CdZnSSe (No. 8) by r²SCAN → lattice parameter a 15.12 Å, b-axis lattice constant 4.048 Å, unit-cell parameter c 7.088 Å, mass density 4.997 g/cm³, avg. NN distance r_NN 2.424 Å, conventional unit cell angle β 117.8 deg
Ge5SSe2Te2 (No. 160) by ωB97X (remark: doubtful: the k-mesh, or the interpolation on it, may be too coarse) → calculated lowest direct band-gap energy E_dir 6.407 eV
Bi2Ca2Sr3O2 (No. 115) by GGA-PBEsol (remark: without LO-TO splitting) → highest optical phonon frequency at Γ 395 cm⁻¹
ZnSeF (No. 5), +1.6% biaxial strain in the (001) plane by DD-RSH-CAM → calculated band gap 3.93 eV
monoclinic InSe (C2/m) by HSE06+D3(BJ) → cell volume per atom 24.9 Å3/atom
CdMgSe2 (No. 115), -2.4% biaxial strain in the (001) plane by WC → cell volume per atom 26.7 Å3/atom
Zr4Sc2C3 (C2/m) by r²SCAN (remark: without LO-TO splitting) → highest optical phonon frequency at Γ 569 cm⁻¹
ScIr2Ga4 (R-3m) by GGA-PBEsol → formation energy from the elements -0.63 eV atom⁻¹
Pb2La2S3OCl2 (No. 6) by HSE → formation energy from the elements -1.87 eV atom⁻¹
MgCd4S4Se (No. 160) by PET-OMat-S (machine-learned potential) → Voigt–Reuss–Hill shear modulus 17.46 GPa, isotropic Young's modulus in the Voigt–Reuss–Hill (VRH) scheme 47.06 GPa, elastic stiffness constant C11 79.48 GPa, elastic stiffness constant C12 39.53 GPa, elastic stiffness constant C13 34.62 GPa, elastic stiffness constant C33 86.27 GPa
ReMo2SSe5 (No. 8), -1.6% biaxial strain in the (001) plane by rVV10 → cell volume per atom 20.2 Å3/atom
FeInBaF6 (No. 156) by PBE0 → cell volume per atom 15.5 Å3/atom
ZnMg3Se4 (No. 166) by PET-MAD-S 1.6 (machine-learned potential) → cell volume per atom 20.1 Å3/atom
CsRbMg2Bi2 (P4mm) by DD-RSH-CAM → calculated band gap 1.02 eV
Pd2ZrMg (No. 139) by GGA-PBEsol → density of states N(E) averaged over approximately E_F ± 0.4 eV 0.655 states/eV per atom
ZnCaBaTe3 (No. 63) by GGA-PBEsol → cell volume per atom 31.9 Å3/atom